Compound	Space group	Case	Method	Remark	Result
a-InGaO (In:Ga = 1:1)	-	In atom (bonded to 6 O; 2.34 Å from the defect) at an O vacancy (charge 0; the missing O was bonded to 1 In and 2 Ga; nearest metals Ga at 1.5 Å, Ga at 1.7 Å, In at 2.3 Å, In at 3.5 Å and In at 3.6 Å)	DFT-r2SCAN	not checked against measurements; a learned potential made the glass; with the core hole its sign may differ	initial-state indium 1s core-electron binding energy minus its mean value in the film without defects 0.01 eV; ΔE_B(In 1s, initial state) with respect to the same site in the defect-free cell -0.04 eV
hydroxylated hexagonal La2O3(0001) (10.0 OH nm⁻²)	-	reaction O-H* + La(iPrCp)3 → O-La(iPrCp)2* + iPrCpH (first ligand exchange), slab model with a 1.20 nm² lateral cell	transition-state theory on rev-vdW-DF2//r2SCAN+rVV10	r2SCAN+rVV10 missed its lab check on barriers; a higher saddle may lie on the way; crowded by its periodic images; the products lie above the transition state	log10 of the rate constant in s⁻¹ from the adsorbed state at 100 °C 5.9; log10 of the rate constant in s⁻¹ from the adsorbed state at 200 °C 7.3; log10 of the rate constant in s⁻¹ from the adsorbed state at 300 °C 8.2; log10 of the rate constant in s⁻¹ from the adsorbed state at 400 °C 8.9
vacancy-compensated Ho-doped Pca2₁ HfO2, Ho on 12.5% of cation sites and vacancies on 3.12% of O sites	-	cell and ions relaxed to zero stress, single Hf28Ho4O62 SQS cell	r2SCAN+rVV10	not checked against measurements	ε_∞ (mean) 4.61
bare GaN(10-10)	-	ordered monolayer of the sulfonic acid C10H5F17O3S (R-SO3H → RSO3* + H*, R = 1H,1H,2H,2H-perfluorodecyl, H* on a surface anion)	optB88-vdW on rev-vdW-DF2 geometries	this kind of calculation missed its lab check	packing density with the lowest energy per molecule among 2.03, 2.43 and 3.04 3.04 molecules/nm²
the reaction SiH2Cl2* → SiH2Cl* + Cl* on Si-terminated TaSi2(10-12) precovered with 3.9 N(CH3)2 per nm²	-	1.53 nm² cell	harmonic transition-state theory on rev-vdW-DF2	this method missed its lab check on clean surfaces' barriers; an adsorbed state may be short-lived; it may split as it lands; the layer rearranges into a higher form than its reference, and a lower one may exist; further bonds break past the saddle	decadic logarithm of the forward rate coefficient in s⁻¹ at 200 °C 3.6; decadic logarithm of the forward rate coefficient in s⁻¹ at 300 °C 4.9; decadic logarithm of the forward rate coefficient in s⁻¹ at 400 °C 5.8
C substituting for O near the a-SiO2/a-InGaZnO4 interface	-	1.2 Å into the a-SiO2 from interface 1	DFT-HSE06	one site in one model; a metastable level; this method missed its lab check	(+1/0) charge transition level above the a-InGaZnO4 VBM 1.89 eV
4H-carborundum	P6_3mc	nearest-neighbor S_C–Ti_Si pair, 4H polytype, charge 0, spin 1, on the quasi-cubic site of C and the quasi-cubic site of Si, about C3v symmetry, nucleus: Ti with 4 C at 2.05 to 2.50 Å and 1 S at 2.31 Å, part of the defect and with the most spin	PBEsol on HSE06 geometries	transition-metal guests' couplings missed their lab check; the orbital term is left out, and may be large	⁴⁷Ti anisotropic hyperfine coupling b (A∥ = a + 2b) -3.64 MHz
amorphous mixed oxide of indium, gallium and zinc in the atomic proportions 1:3:6	-	O atom (bonded to 1 In, 2 Ga and 1 Zn; 2.86 Å from the defect) at an O vacancy holding one H (charge +1; as H on metal; the missing O was bonded to 2 Ga and 1 Zn; nearest metals Ga at 1.8 Å, Ga at 1.8 Å, Zn at 2.6 Å, Zn at 3.2 Å and Ga at 3.4 Å)	LAK on r2SCAN geometries	such values missed their lab check; a learned potential made the glass; the sign means little, as η is near 1	¹⁷O NMR quadrupolar coupling parameter C_Q -4.05 MHz
amorphous In-Zn oxide (In:Zn = 5:1)	-	O atom (bonded to 4 In; 2.52 Å from the defect) at an O vacancy (charge +2; the missing O was bonded to 4 In; nearest metals In at 2.0 Å, In at 2.5 Å, In at 2.9 Å, In at 3.0 Å and Zn at 3.2 Å)	HSE06 on r2SCAN geometries	such values missed their lab check; a learned potential made the glass; includes a lasting rearrangement of the glass	¹⁷O NMR quadrupolar coupling parameter C_Q 2.10 MHz
a-GaZnO (Ga:Zn = 1:1)	-	Zn atom (with a share of the trapped electrons; neighbours O at 2.00, 2.08 and 2.24 Å; nearest metal Zn at 2.42 Å; 2.84 Å from the defect) at an O vacancy holding one H (charge -1; as H on metal; the missing O was bonded to 1 Ga and 2 Zn; nearest metals Ga at 1.7 Å, Zn at 2.0 Å, Zn at 2.3 Å, Zn at 2.8 Å and Ga at 3.6 Å)	DFT-r2SCAN	not checked against measurements; a learned potential made the glass; it may ionize in a larger cell; metals trap two of the electrons; without the cell's charged background, about 0.2 eV higher per unit of positive charge; with the core hole its sign may differ	initial-state zinc 1s core-electron binding energy minus its mean value in the film without defects 0.36 eV; ΔE_B(Zn 1s, initial state) with respect to the same site in the defect-free cell 0.25 eV
InGaZnO4 (amorphous)	-	reaction Zn-O + CH3OH → Zn-OCH3 + H-O of one molecule with one Zn-O bond, local environment of one typical 1.99 Å bond: 5 O around the attacked Zn, 3 Zn and 1 Ga around the departing O, with angles of 101°, 105° and 132° to the bond at the latter	PBE0-D3(BJ) on r2SCAN+rVV10 geometries	a learned potential made the glass; a higher saddle may lie on the way	computed band gap E_g at Γ for the transition structure 3.40 eV
a-InGaO (In:Ga = 1:2)	-	Ga atom (bonded to 6 O; to 5 O without the defect; 3.01 Å from the defect) at an O vacancy holding one H (charge +1; as H on metal; the missing O was bonded to 1 In and 2 Ga; nearest metals Ga at 1.8 Å, Ga at 1.9 Å, In at 2.1 Å, Ga at 3.0 Å and Ga at 3.3 Å)	LAK on r2SCAN geometries	such values missed their lab check; a learned potential made the glass	⁷¹Ga NMR quadrupolar coupling parameter C_Q 19.7 MHz
a-GaZnO (Ga:Zn = 5:1)	-	O atom (bonded to 3 Ga at 1.90 to 1.98 Å), pristine, quenched model 6	DFT-r2SCAN	such values missed their lab check; a learned potential made the glass	¹⁷O NMR quadrupolar coupling parameter C_Q 3.37 MHz; asymmetry parameter η of the electric field gradient tensor 0.55
interstitial H near the Al2O3/Al0.25Ga0.75N(0001) interface	-	2.1 Å from interface 2 into the amorphous Al2O3 layer, N-polar Al0.25Ga0.75N(000-1) in contact with a-Al2O3, +1 charge state bonded to 1 O, -1 charge state bonded to 2 Al	DFT-r2SCAN	one site in one model; shallow levels aren't counted; its depth differs with its charge	most stable defect charge state with the Fermi energy at the valence-band maximum of Al0.25Ga0.75N 1 e; q(E_F = E_CBM), Al0.25Ga0.75N -1 e
aqueous [NiF4(H2O)2]⁻ + e⁻ = [NiF4(H2O)2]²⁻	-	-	PBE0-D3(BJ)/SMD//B3LYP-D4 with no outer waters and a literature proton hydration energy	the same calculation in ωB97M-V/SMD missed its lab check; the method's mean absolute error on like measurements is 0.38 V; a species may have a lower form	standard reduction potential E° versus the standard hydrogen electrode 1.35 V
bare Mo(100) slab	-	recoil ejection of Mo from the surface, outermost Mo atom (9 Mo–Mo bonds to the surface) given a recoil energy of 6.766 eV along the outward normal, 0.79 nm² cell, 0 K, single trajectory	r2SCAN molecular dynamics	-	spin moment inside the atomic spheres of the molybdenum at 15.36 fs 1.79 Bohr magnetons; spin moment inside the atomic spheres of the molybdenum at 32.39 fs 3.36 Bohr magnetons; spin moment inside the atomic spheres of the molybdenum at 48.56 fs 3.85 Bohr magnetons; spin moment inside the atomic spheres of the molybdenum at 71.17 fs 4.18 Bohr magnetons; spin moment inside the atomic spheres of the molybdenum at 98.31 fs 4.35 Bohr magnetons; spin moment inside the atomic spheres of the molybdenum at 125.39 fs 4.43 Bohr magnetons
amorphous Ta2O5 with 4.7 OH per nm²	-	etch step *Ta + *OH + HF(g) + NH3(g) → *Ta-F + H2O(g) + NH3(g) (HF turning OH into H2O, with NH3 as the proton's relay), at a site with one Ta that starts bonded to O at 1.88, O at 1.89, O at 1.90, O at 1.91 and O at 2.05 Å, 1.27 nm² cell	RPBE//r2SCAN+rVV10	not checked against measurements; a higher saddle may lie on the way; one patch of a glass that a learned potential made; the saddle covers only a later part of the step; the saddle covers only part of the step; the surface is metastable, as it has a lower form	reverse activation energy relative to the adsorbed products 0.12 eV
α-aluminium oxide	-	nearest-neighbor La_Al–Zn_Al pair, lowest-energy structure taken separately for each charge	DFT-HSE06	the supercell may bias an open shell's anisotropy; not checked against measurements	minimum principal component of the elastic dipole tensor for q = 0 (positive = expansive) 26.4 eV; intermediate eigenvalue of the elastic dipole tensor in charge state 0 (positive for lattice expansion) 36.7 eV; elastic dipole tensor, max. principal value (q = 0, > 0 for expansion) 45.3 eV
stibnite Sb2S3	Pnma	Sn on S's site, on the 4c site with 3 Sb neighbours at a mean 2.75 Å	DFT-HSE06	a further charge may be stable	lowest stable net charge -2 e
diamond cubic Si	Fd-3m	Ga on Si's site next to Pt on Si's site, in its lowest form at each charge	DFT-r2SCAN	the spin is unsure	V_rel (q = -1, E_F = VBM) 1.2 Å^3; trace of the relaxation volume tensor for q = -1, E_F at the CBM 4.0 Å^3; lowest (most negative or least positive) strain derivative of the formation energy among defect orientations, (001) biaxial tension, charge state -1, Fermi level at the valence band maximum -88 meV/%; biaxial strain coefficient of the defect formation energy ((001) plane, tensile positive), highest value over all orientations, charge state -1, Fermi energy at the valence-band edge 31 meV/%; dE_f/dε for uniaxial stress ∥ [110] (ε > 0 in tension, q = -1, E_F = E_VBM, min. over orientations) -135 meV/%; formation energy change per unit tensile strain under [110] uniaxial stress, highest value over orientations, q = -1, E_F at the valence band maximum 52 meV/%
H/Ge(111) at a coverage of one H on every top-layer Ge atom	-	etch step (*Ge)GeCl3 → *GeCl + GeCl2(g) (GeCl2 leaving; once the site has reacted with 2 HCl), simulation box with 1.25 nm² in-plane area	transition-state theory on rev-vdW-DF2//r2SCAN+rVV10	r2SCAN+rVV10 missed its lab check on barriers	base-10 logarithm of the rate constant k (s⁻¹) for crossing the activation barrier at 25 °C 2.4; base-10 logarithm of the rate constant k (s⁻¹) for crossing the activation barrier at 250 °C 7.1; base-10 logarithm of the rate constant k (s⁻¹) for crossing the activation barrier at 600 °C 9.7
bixbyite In2O3	Ia-3	Al on In's site next to W on In's site, charge +3, on the In site with 6 O at 2.13 to 2.23 Å, atom: Al with 5 O at 1.82 to 2.00 Å, part of the defect	PBEsol ΔSCF on r2SCAN geometries	such values missed their lab check, which had only other elements	ΔE_B(Al 2p) relative to Al_In (q = 0) 0.95 eV
SiH3SiH2 adsorbed on Ni/Si-terminated NiSi(111) precovered with 1.9 Me-amd per nm²	-	1.54 nm² cell, Me-amd: N,N'-dimethylacetamidinate	optB88-vdW//rev-vdW-DF2	the same calculation in rev-vdW-DF2 missed its lab check on clean surfaces; the layer rearranges into a higher form than its reference, and a lower one may exist; the search may have missed a lower arrangement of the layer	ΔE_form (ref. SiH4(g) and H2(g)) -0.98 eV
W2C	P-31m	Li migration by the vacancy mechanism, on W's site, paired with a vacancy of W	DFT-r2SCAN	not checked against measurements; activation energies built on it missed their lab check	migration energy along [001] 3.21 eV; upper limit on the migration energy for diffusion in all three dimensions 3.26 eV; E_saddle,max (solute hops) − E_min (solute–vacancy pair) 1.23 eV